Calculated properties

formula & space group & case & method & result \\
\hline
zirconium rhodium silicide Zr$_{4}$RhSi & I422 & - & PBEsol & electron-phonon resistivity at room temperature along the direction of highest conductivity 48.58 micro-ohm cm; ratio of the largest to the smallest principal resistivity 4.03; resistivity due to phonon scattering at 77 K, calculated with Ziman's formula 16.70 micro-ohm cm; temperature coefficient of the phonon-limited resistivity at room temperature 0.357 % per K; electron mean free time in the Drude model at room temperature 8.1 fs; PBEsol plasma energy 2.49 eV \\
lanthanum bismuth selenide La$_{4}$BiSe$_{3}$ & R-3m & - & r2SCAN & electron-phonon resistivity at room temperature along the direction of highest conductivity 35.91 micro-ohm cm; ratio of the largest to the smallest principal resistivity 1.73; Ziman resistivity ρ$_{e}$-ph at T = 77 K (r²SCAN) 8.44 micro-ohm cm; r2SCAN phonon-limited TCR at room temperature 0.346 % per K; r2SCAN Drude scattering time τ at room temperature 9.6 fs; intraband plasma energy at the r2SCAN level 3.49 eV \\
zirconium titanium tin nitride ZrTi$_{2}$SnN & Cmcm & - & r2SCAN & electron-phonon resistivity at room temperature along the direction of highest conductivity 22.69 micro-ohm cm; ratio of the largest to the smallest principal resistivity 4.39; Ziman resistivity ρ$_{e}$-ph at T = 77 K (r²SCAN) 5.55 micro-ohm cm; r2SCAN phonon-limited TCR at room temperature 0.389 % per K; r2SCAN Drude scattering time τ at room temperature 12.0 fs; intraband plasma energy at the r2SCAN level 3.00 eV \\
Sc$_{5}$GeS$_{5}$ & C2/m & - & PBEsol & electron-phonon resistivity at room temperature along the direction of highest conductivity 22.11 micro-ohm cm; ratio of the largest to the smallest principal resistivity 1.26; resistivity due to phonon scattering at 77 K, calculated with Ziman's formula 2.29 micro-ohm cm; temperature coefficient of the phonon-limited resistivity at room temperature 0.400 % per K; electron mean free time in the Drude model at room temperature 21.8 fs; PBEsol plasma energy 3.01 eV \\
intermetallic LaYPd$_{4}$ & F-43m & spin-orbit: if heavy & r2SCAN & electron-phonon resistivity at room temperature along the direction of highest conductivity 59.14 micro-ohm cm; ratio of the largest to the smallest principal resistivity 1.00; Ziman resistivity ρ$_{e}$-ph at T = 77 K (r²SCAN plus SOC correction, if any) 13.84 micro-ohm cm; temperature coefficient of the phonon-limited resistivity at room temperature (r2SCAN, with any spin-orbit correction) 0.338 % per K; Drude relaxation time at room temperature (r2SCAN, with any spin-orbit correction) 9.9 fs; unscreened plasma frequency (r2SCAN, spin-orbit corrected where applicable) 2.89 eV \\
yttrium zirconium nitride YZr$_{4}$N$_{4}$ & I4/m & - & PBEsol & electron-phonon resistivity at room temperature along the direction of highest conductivity 20.60 micro-ohm cm; ratio of the largest to the smallest principal resistivity 1.60; resistivity due to phonon scattering at 77 K, calculated with Ziman's formula 2.00 micro-ohm cm; temperature coefficient of the phonon-limited resistivity at room temperature 0.456 % per K; electron mean free time in the Drude model at room temperature 10.3 fs; PBEsol plasma energy 4.17 eV \\
Ni2TiIn & Fm-3m & - & PBEsol & electron-phonon resistivity at room temperature along the direction of highest conductivity 61.64 micro-ohm cm; ratio of the largest to the smallest principal resistivity 1.00; resistivity due to phonon scattering at 77 K, calculated with Ziman's formula 12.62 micro-ohm cm; temperature coefficient of the phonon-limited resistivity at room temperature 0.347 % per K; electron mean free time in the Drude model at room temperature 5.6 fs; PBEsol plasma energy 3.78 eV \\
titanium nitride TiN & - & - & r2SCAN & electron-phonon resistivity at room temperature along the direction of highest conductivity 16.48 micro-ohm cm \\
ordered ZrGe$_{1.5}$Si$_{0.5}$ & Pmma & - & PBEsol & electron-phonon resistivity at room temperature along the direction of highest conductivity 15.55 micro-ohm cm; ratio of the largest to the smallest principal resistivity 3.49; resistivity due to phonon scattering at 77 K, calculated with Ziman's formula 2.44 micro-ohm cm; temperature coefficient of the phonon-limited resistivity at room temperature 0.382 % per K; electron mean free time in the Drude model at room temperature 17.7 fs; PBEsol plasma energy 3.62 eV \\
intermetallic Nb$_{3}$Mo$_{13}$ & R-3m & spin-orbit: if heavy & r2SCAN & electron-phonon resistivity at room temperature along the direction of highest conductivity 5.71 micro-ohm cm; ratio of the largest to the smallest principal resistivity 1.05; Ziman resistivity ρ$_{e}$-ph at T = 77 K (r²SCAN plus SOC correction, if any) 0.61 micro-ohm cm; temperature coefficient of the phonon-limited resistivity at room temperature (r2SCAN, with any spin-orbit correction) 0.384 % per K; Drude relaxation time at room temperature (r2SCAN, with any spin-orbit correction) 16.0 fs; unscreened plasma frequency (r2SCAN, spin-orbit corrected where applicable) 7.22 eV \\
iron silicide Fe$_{3}$Si & Fm-3m & - & PBEsol & electron-phonon resistivity at room temperature along the direction of highest conductivity 25.52 micro-ohm cm; mean spin polarization of the phonon-limited electrical conductivity 11 %; magnitude of the mean phonon-limited current spin polarization 11 %; max. current spin polarization P$_{max}$ over all directions (e–ph scattering only) 11 % \\
scandium titanium nitride Sc$_{4}$TiN$_{5}$ & C2/m & - & PBEsol & electron-phonon resistivity at room temperature along the direction of highest conductivity 14.68 micro-ohm cm; ratio of the largest to the smallest principal resistivity 1.31; resistivity due to phonon scattering at 77 K, calculated with Ziman's formula 0.63 micro-ohm cm; temperature coefficient of the phonon-limited resistivity at room temperature 0.515 % per K; electron mean free time in the Drude model at room temperature 18.5 fs; PBEsol plasma energy 4.05 eV \\
intermetallic Zr$_{3}$Tc$_{2}$In & P4/mmm & - & r2SCAN & electron-phonon resistivity at room temperature along the direction of highest conductivity 17.72 micro-ohm cm \\
ordered ScSe$_{0.2}$S$_{0.8}$ & R-3m & - & r2SCAN & electron-phonon resistivity at room temperature along the direction of highest conductivity 42.94 micro-ohm cm \\
Pr3Mg4Tl4 & Immm & - & r2SCAN & electron-phonon resistivity at room temperature along the direction of highest conductivity 28.57 micro-ohm cm \\
Fe8Co2Ga & C2/m & - & PBEsol & electron-phonon resistivity at room temperature along the direction of highest conductivity 6.34 micro-ohm cm; mean spin polarization of the phonon-limited electrical conductivity 88 %; magnitude of the mean phonon-limited current spin polarization 88 %; max. current spin polarization P$_{max}$ over all directions (e–ph scattering only) 92 % \\
molybdenum nitride MoN & P6$_{3}$/mmc & - & r2SCAN & electron-phonon resistivity at room temperature along the direction of highest conductivity 14.03 micro-ohm cm \\
ScNi2Ge & Fm-3m & - & PBEsol & electron-phonon resistivity at room temperature along the direction of highest conductivity 77.59 micro-ohm cm; ratio of the largest to the smallest principal resistivity 1.00; resistivity due to phonon scattering at 77 K, calculated with Ziman's formula 16.84 micro-ohm cm; temperature coefficient of the phonon-limited resistivity at room temperature 0.343 % per K; electron mean free time in the Drude model at room temperature 4.1 fs; PBEsol plasma energy 3.94 eV \\
ScZr2N3 & Immm & - & PBEsol & electron-phonon resistivity at room temperature along the direction of highest conductivity 10.02 micro-ohm cm; ratio of the largest to the smallest principal resistivity 1.39; resistivity due to phonon scattering at 77 K, calculated with Ziman's formula 0.64 micro-ohm cm; temperature coefficient of the phonon-limited resistivity at room temperature 0.472 % per K; electron mean free time in the Drude model at room temperature 9.0 fs; PBEsol plasma energy 6.98 eV \\
CuAsSe & Pmn2$_{1}$ & - & r2SCAN & electron-phonon resistivity at room temperature along the direction of highest conductivity 28.95 micro-ohm cm \\
intermetallic Sr$_{2}$Zn$_{3}$In & Cm & - & r2SCAN & electron-phonon resistivity at room temperature along the direction of highest conductivity 34.80 micro-ohm cm \\
titanium silicide Ti$_{3}$Si$_{2}$ & P4/mbm & - & r2SCAN & electron-phonon resistivity at room temperature along the direction of highest conductivity 21.26 micro-ohm cm \\
intermetallic MgCoNi & Imma & - & PBEsol & electron-phonon resistivity at room temperature along the direction of highest conductivity 11.94 micro-ohm cm; mean spin polarization of the phonon-limited electrical conductivity 76 %; magnitude of the mean phonon-limited current spin polarization 76 %; max. current spin polarization P$_{max}$ over all directions (e–ph scattering only) 84 % \\
barium oxide Ba$_{5}$O$_{4}$ & I4/m & - & r2SCAN & electron-phonon resistivity at room temperature along the direction of highest conductivity 27.10 micro-ohm cm \\
rocksalt ScS & - & - & PBEsol & electron-phonon resistivity at room temperature along the direction of highest conductivity 24.64 micro-ohm cm; ratio of the largest to the smallest principal resistivity 1.00; resistivity due to phonon scattering at 77 K, calculated with Ziman's formula 3.78 micro-ohm cm; temperature coefficient of the phonon-limited resistivity at room temperature 0.364 % per K; electron mean free time in the Drude model at room temperature 4.3 fs; PBEsol plasma energy 6.81 eV \\
intermetallic Mn$_{3}$Co$_{4}$Ga & P4/mmm & - & PBEsol & electron-phonon resistivity at room temperature along the direction of highest conductivity 30.45 micro-ohm cm \\
intermetallic Tb$_{2}$Rh$_{4}$In$_{3}$ & Cmce & - & r2SCAN & electron-phonon resistivity at room temperature along the direction of highest conductivity 58.52 micro-ohm cm \\
Ti3ZnN & Cmcm & - & r2SCAN & electron-phonon resistivity at room temperature along the direction of highest conductivity 23.83 micro-ohm cm \\
cherepanovite (RhAs) & - & - & r2SCAN & electron-phonon resistivity at room temperature along the direction of highest conductivity 40.69 micro-ohm cm \\
palladium bismuth selenide Pd$_{5}$BiSe$_{2}$ & I4/mmm & - & PBEsol & electron-phonon resistivity at room temperature along the direction of highest conductivity 37.22 micro-ohm cm; ratio of the largest to the smallest principal resistivity 3.32; resistivity due to phonon scattering at 77 K, calculated with Ziman's formula 10.32 micro-ohm cm; temperature coefficient of the phonon-limited resistivity at room temperature 0.344 % per K; electron mean free time in the Drude model at room temperature 5.8 fs; PBEsol plasma energy 4.15 eV \\
magnesium ruthenium silicide MgRu$_{2}$Si$_{2}$ & I4/mmm & - & r2SCAN & electron-phonon resistivity at room temperature along the direction of highest conductivity 12.28 micro-ohm cm \\
Ti$_{2}$CAs & P6$_{3}$/mmc & - & r2SCAN & electron-phonon resistivity at room temperature along the direction of highest conductivity 30.49 micro-ohm cm \\